Calculated properties

## Mo<sub>4</sub>Y<sub>2</sub>O<sub>15</sub> (P2<sub>1</sub>/c), Sr at the Y position (Sr<sub>Y</sub>)
r²SCAN, against HSE06's band edges results
defect's acceptor level, above the valence-band top: 1.21 eV
defect's deepest level, from the nearer band edge: 1.21 eV

## Rh<sub>6</sub>HfSc<sub>5</sub> (Cmmm)
DFT (r2SCAN) results
bulk modulus: 156 GPa